Computed values

At the optB88-vdW//rev-vdW-DF2 level, Ru(cyclo[C(CH2CH2)CHCHCHCH])(dmpd) adsorbed on Ru(10-11) (dmpd: 2,4-dimethylpentadienyl) (remark: the same calculation in rev-vdW-DF2 missed its lab check) shows a formation energy (against Ru(s), CH4(g) and H2(g)) of 9.66 eV.
According to RPBE//rev-vdW-DF2, adsorbed CH2C(O)CC(C)O on Mo(110) (remark: the same calculation in rev-vdW-DF2 missed its lab check) has a formation energy (against CH4(g), H2O(g) and H2(g)) of 6.98 eV.
According to HSE06 (relaxed in HSE06), F_i in amorphous InGaZnO4 with a low mass density of 5.24 g/cm³ (fluoride site in the -1 state, F–cation distances 1.96 Å (Zn) and 2.17 Å (In), EF at the CB edge, ref. ½F2) (remark: a learned potential made the glass; not checked against measurements; one site in one model) has a formation energy (charge -1) of -3.34 eV.